Within r2SCAN, Hf5InN4 (C2/m) is found to have a formation energy of -1.02 eV per atom.

Tl2Pd3SeS (R3m) was studied in LDA (remark: doubtful: it includes the strain energy of another functional's geometry), where its formation energy equals -0.39 eV per atom.

Within HSE06+D3(BJ), GaIn2Te2S (P4mm) (remark: doubtful: it includes the strain energy of another functional's geometry) is found to have a formation energy of -0.14 eV per atom.

Sn5Ba (P6/mmm) was studied in RPA@r2SCAN, where its formation energy equals -0.31 eV per atom.

Within PBEsol, CrCdKBr6 (P312) is found to have a formation energy of -1.14 eV per atom.

Ge3SnSeTe3 (R3m) was studied in r2SCAN, where its formation energy equals -0.12 eV per atom.

PtUGe (P-62m) was studied in HSE06 (remark: doubtful: it includes the strain energy of another functional's geometry), where its formation energy equals -0.96 eV per atom.

Within HSE06, Li2SiS2Se (Imm2) (remark: doubtful: it includes the strain energy of another functional's geometry) is found to have a formation energy of -1.09 eV per atom.

Y5HfZn6 (Immm) was studied in PBEsol, where its formation energy equals -0.31 eV per atom.

Within LDA, Ir3Ta (Pmmn) (remark: doubtful: it includes the strain energy of another functional's geometry) is found to have a formation energy of -0.59 eV per atom.

GaAlPt2Ir2Ca4 (C2) was studied in PBEsol, where its formation energy equals -0.75 eV per atom.

Within PET-OMat-S (machine-learned potential), Ir6PdPtSi4 (Pm) is found to have a formation energy of -0.50 eV per atom.